When the Si-Br cleavage reaction between the HF2⁻ anion and halogen-etched silicon in aqueous media (cluster model: SiH(SiH3)2-Br) (microsolvated by 3 extra waters, 1 mol/L etchant, associative route) is calculated with B3LYP-D4/C-PCM (remark: this method missed its lab check), the Gibbs energy rise at 25 °C (between the two points that set ωB97M-V's barrier) is 71.7 kJ/mol.
When the CH3C(CH2)CH3/Mo(111) adsorption system is calculated with r2SCAN+rVV10//rev-vdW-DF2 (remark: the same calculation in rev-vdW-DF2 missed its lab check on binding energies), the harmonic free energy of adsorption at 10 Pa (200 °C) is -0.39 eV, the harmonic free energy of adsorption at 10 Pa (300 °C) is -0.12 eV and the harmonic free energy of adsorption at 10 Pa (400 °C) is 0.15 eV.
When an O atom (bonded to 1 Ga and 3 Zn; 3.06 Å from the defect) at interstitial H (charge +1; as a hydroxyl; nearest metals In at 2.5 Å, Zn at 2.6 Å, Zn at 2.8 Å, Ga at 2.9 Å and Zn at 3.2 Å) in InGaZnO4 (amorphous, low density, 5.53 g/cm³) is calculated with HSE06 on r2SCAN geometries (remark: such values missed their lab check; a learned potential made the glass), the quadrupole coupling C_Q of ¹⁷O is -2.93 MHz.
When the aqueous conversion of [MoCl(OH)4(H2O)]⁻ (distorted octahedral, triplet) to [MoCl(OH)4]⁻ (trigonal bipyramidal, triplet) (H₂O(l) used to balance the equation) is calculated with LC-ωPBE-D3(BJ)/SMD//B3LYP-D4 with no outer waters (remark: not checked against measurements), the standard Gibbs energy change at 25 °C is -13.7 kJ/mol.
When the reaction Cl* + BuSH → SBu* + HCl (BuSH = butanethiol) on Cu(100), with half a layer of Cl in fourfold hollows (c(2×2)) (1.01 nm² supercell, gas pressure 10 Pa) is calculated with transition-state theory on r2SCAN+rVV10 (remark: not checked against measurements), the Arrhenius activation energy of desorption of the gaseous product (250 °C) is 0.21 eV, the log10 of the prefactor of desorption of the gaseous product in s⁻¹ (250 °C) is 14.2 and the log10 of the rate constant of desorption of the gaseous product in s⁻¹ (250 °C) is 12.2.
We ran ωB97M-V without VV10//ωB97X-D3(BJ) on gaseous BOBr (name: bromooxoboron) and found that its dipole moment is 3.03 D.
We ran DFT-r2SCAN on an O atom (bonded to 2 In and 2 Zn; to 1 In and 3 Zn without the defect; 2.97 Å from the defect) at an O vacancy holding one H (charge -1; as H on metal; the missing O was bonded to 1 In and 2 Zn; nearest metals Zn at 1.9 Å, Zn at 2.2 Å, In at 2.4 Å, In at 2.8 Å and Zn at 3.1 Å) in a-In–Ga–Zn–O with cation ratio In:Ga:Zn = 2:1:3 (remark: such values missed their lab check; a learned potential made the glass; it may ionize in a larger cell; metals trap two of the electrons, and in HSE06 such forms are almost never as stable as charge +1; the sign means little, as η is near 1) and found that its quadrupole coupling C_Q of ¹⁷O is -1.73 MHz and its field-gradient asymmetry η is 0.95.
When the electron-induced dipolar dissociation of gaseous C2F5Br into F⁻ and CF3CFBr⁺ (parent molecule: bromopentafluoroethane) is calculated with CCSD(T)//ωB97X-D3(BJ) (remark: not checked against measurements), the thermochemical threshold energy at 0 K is 10.42 eV.
When methoxo(methyl)bis(methylcyclopentadienyl)hafnium adsorbed on amorphous HfO2 surface bearing 6.7 OH groups per nm² (1.19 nm² supercell) is calculated with rev-vdW-DF2//r2SCAN+rVV10 (remark: not checked against measurements; one patch of a glass that a learned potential made), the molecular adsorption energy (negative if bound) is -1.31 eV.
We ran TASK on O vacancy in the vicinity of the a-Al2O3/a-HfO2 interface (at a depth of 5.2 Å in amorphous HfO2 from interface 2, 4-fold coordinated by Hf) (remark: one site in one model; shallow levels aren't counted; a lower structure may be missing) and found that its stable charge with the Fermi level at the VBM of amorphous HfO2 is 2 e and its stable charge with the Fermi level at the CBM of amorphous HfO2 is -2 e.
We ran r2SCAN+rVV10 on Mn adatom on free-standing 1H-WSe2 monolayer with a W monovacancy (remark: this method missed its lab check) and found that its binding energy (at its deepest site, against the free atom, positive if bound) is 7.52 eV, its energy relative to the free atom (at the transition state for passing through) is -7.37 eV, its energy relative to bulk Mn (at its deepest site) is -4.07 eV, its energy relative to bulk Mn (at the transition state for passing through) is -3.91 eV, its energy relative to an adatom on the pristine sheet (at its deepest site) is -7.01 eV and its energy relative to an adatom on the pristine sheet (at the transition state for passing through) is -6.86 eV.
When the band of the rock of CH3 bonded to N (the 2nd highest in wavenumber of 3 such; 3 modes per cell) at the reacting site after the step Ge-H* + Hf(NMe2)4 → Ge-Hf(NMe2)3* + HNMe2 on H-terminated Ge(100)-(2×1) (one H per dimer atom) (cell area 1.3 nm²) is calculated with rev-vdW-DF2 (remark: not checked against measurements; the product may have lower forms), the infrared intensity (per cell, field normal to the surface) is 6.3 km/mol.
When an O atom (bonded to H and C; donating an H bond to F) of intact adsorbed HCOOH on amorphous Al2O3 surface with F at an areal density of 7.2 atoms/nm² (surface coverage 0.90 nm⁻²) is calculated with r2SCAN ΔSCF on r2SCAN+rVV10 geometries (remark: its lab check passed, but had no case like this; one small patch, and a learned potential made the glass; the surface is metastable, as it has a lower form; less sure, as electrons probably drifted into a level that the hole pulls down), the core-level O 1s binding energy (from the vacuum level of the adsorbate-free surface, calibrated to one measured line) is 541.40 eV, the core-level O 1s binding-energy shift (relative to the substrate's own line) is 3.68 eV and the final-state (screening) part of the O 1s shift (relative to the substrate's own line) is 1.17 eV.
We ran DFT-r2SCAN on an O atom (bonded to 2 Ga and 1 Zn at 1.81 to 2.03 Å) in a-In–Ga–Zn–O with cation ratio In:Ga:Zn = 1:3:6 (quenched, defect-free, sample ID 4) (remark: such values missed their lab check; a learned potential made the glass) and found that its quadrupole coupling C_Q of ¹⁷O is 5.75 MHz and its field-gradient asymmetry η is 0.78.
When a C atom (in C14H17Ru; bonded to H, 2 C and Ru; one of 7 alike) of the adsorbed product of the step Ru(EtCp)2 → C14H17Ru* + H* (Ru(EtCp)2 dissociates at a C-H bond of an ethyl's CH3) on Ir(111) (clean surface) (surface coverage 0.98 nm⁻²) is calculated with PBEsol ΔSCF on r2SCAN+rVV10 geometries (remark: not checked against measurements; the product may have lower forms; a charge-transfer final state, so the main line may lie higher), the core-level C 1s binding-energy shift (relative to C bonded to H, 2 C and Ru in gaseous Ru(EtCp)2, 1.43, 1.43 and 2.18 Å from its heavy neighbours, after adding the adsorbate-free surface's work function) is 0.51 eV.
We ran DFT-r2SCAN on an O atom (bonded to 2 In and 1 Ga; 3.92 Å from the defect) at interstitial H (charge +1; as a hydroxyl; nearest metals In at 2.6 Å, In at 2.6 Å, In at 3.0 Å, Ga at 3.2 Å and In at 3.8 Å) in a-In–Ga–Zn–O with cation ratio In:Ga:Zn = 3:1:1 (remark: such values missed their lab check; a learned potential made the glass) and found that its quadrupole coupling C_Q of ¹⁷O is 4.28 MHz and its field-gradient asymmetry η is 0.13.